{"formula": "Pd3Cu", "sg": "P63/mmc", "case": "(0001) surface, 6.7 Å film", "xc": "r²SCAN+SOC", "work function Φ [eV]": 5.18}